According to r2SCAN, tetragonal ScRu4Ga4 (space group I4/mmm) (remark: the magnetic order is undecided) has a net magnetization of 0.23 μB per atom.